Calculated properties

Task: estimate the r2SCAN+rVV10 result for In2SiF6 (Fmmm).
Answer: isochoric specific heat at 298 K 0.486 J/(g K)

Q: What does r2SCAN+rVV10 give for tetragonal AgI (P4/nmm)?
A: The isochoric specific heat at 298 K is 0.210 J/(g K).